DFT results

formula & symmetry & functional & result \\
\hline
NaBaMgGaSe4 & I-4 & DFT (r2SCAN) & high-frequency dielectric constant 5.02; minimum optical phonon frequency at q = 0 72 cm⁻¹; maximum phonon frequency ω$_{max}$ at Γ (with NAC) 327 cm⁻¹; average frequency of the IR-active modes 105 cm⁻¹ \\
Ta3V5O20 & P1 & r²SCAN+U & high-frequency dielectric constant 4.60; lowest optical phonon frequency 26 cm⁻¹; maximum phonon frequency ω$_{max}$ at Γ (with NAC) 1067 cm⁻¹; refractive index for light polarised along the slowest principal axis 2.23; largest principal component of the Born dynamical charge on vanadium 9.57 e \\
orthorhombic perovskite VScO$_3$ & - & HSE06, on the structure from r²SCAN+U & high-frequency dielectric constant 5.00 \\
Ti$_2$BaO$_5$ & C2 & DFT (r2SCAN) & high-frequency dielectric constant 4.89; minimum optical phonon frequency at q = 0 73 cm⁻¹; maximum phonon frequency ω$_{max}$ at Γ (with NAC) 888 cm⁻¹; average frequency of the IR-active modes 134 cm⁻¹ \\